First-principles data

- Ba2 La1 Mo1 O6 [P2$_{1}$/c, No. 14]: r2SCAN+U molybdenum 4d occupation number per atom 3.4, occupied Mo 4d band center relative to the valence band maximum -4.71 eV, oxygen 2p occupation number per atom 4.9, occupied O 2p band center relative to the valence band maximum -3.23 eV
- Ac2 I2 Si1 [R$\bar{3}$m, No. 166]: HSE06 calculated minimum direct band gap 0.83 eV, bandgap calculated with spin–orbit coupling (SOC) 0.74 eV, calculated spin-orbit-corrected direct band-gap energy 0.74 eV
- Ba3 O9 Ru2 Y1 [P$\bar{3}$m1, No. 164]: r²SCAN principal component of the electric field gradient at the yttrium site -1.60 ×10²¹ V/m², Y-site field-gradient asymmetry parameter 0.00, principal component of the electric field gradient at the ruthenium site -1.09 ×10²¹ V/m², Ru-site field-gradient asymmetry parameter 0.00, magnitude of e²qQ/h at the Ru site 12.1 MHz, highest nuclear quadrupole resonance frequency of ruthenium 3.64 MHz
- H1 I1 O1 Rb2 [P2$_{1}$/m, No. 11]: HSE06 calculated minimum direct band gap 4.58 eV, bandgap calculated with spin–orbit coupling (SOC) 4.44 eV, calculated spin-orbit-corrected direct band-gap energy 4.44 eV